Simulation summary

* t-hafnium oxide, Ca_Hf: DFT-HSE06 Ca displacement from the ideal lattice site, charge state 0 0.11 angstrom